Calculated properties

Calculations on Si: the Si(001) surface with 1 C, 2 Cl and 1 Si added, structure 68f52f with PBEsol yield a total energy change from the initial state of -2.54 eV.